{"formula": "TiCuSi", "sg": "Pnma", "case": "relaxed using the r2SCAN functional, b the shortest axis and c the longest", "xc": "LAK", "ballistic conductance per unit area across the (001) plane [×10¹⁵ S/m²]": 0.340, "ballistic conductance per unit area across the (100) plane [×10¹⁵ S/m²]": 0.494, "ballistic conductance per unit area across the (010) plane [×10¹⁵ S/m²]": 0.360, "ballistic conductance per unit area across the (110) plane [×10¹⁵ S/m²]": 0.389, "ballistic conductance per unit area across the (101) plane [×10¹⁵ S/m²]": 0.455, "ballistic conductance per unit area across the (011) plane [×10¹⁵ S/m²]": 0.359}
{"formula": "ZrO2", "sg": "Pca21", "case": "P on Zr's site", "xc": "r2SCAN with HSE06 band edges", "remark": "such peaks were too low in GaN; this method missed its lab check on levels", "emission peak energy for radiative hole capture in charge state -1 [eV]": 1.73}